Zn2Ga2S5 (P1), (-122) surface; r²SCAN; surface energy 0.62 J m⁻²